güggenite (MgCu₂O₃), Ir(Mg), 1-in-8 replacement by r2SCAN+D3(BJ)-ATM => spin polarisation near the Fermi level -7.47 %, largest spin moment on one atom 0.563 μB
TbB₁₂ (Fm-3m) by LDA+U (remark: doubtful: differences from other cells or methods may come from unequal k-meshes, smearings or other settings) => spin polarisation near the Fermi level -73.01 %